First-principles data

| Formula | Symmetry | System | Theory | Density of states within about 0.4 eV of the Fermi energy [states/eV per atom] |
|---|---|---|---|---|
| ZrTaIr2 | P4/mmm | neutral Zr on the Ta site (Zr_Ta), 32 atoms per supercell | HSE06 | 0.540 |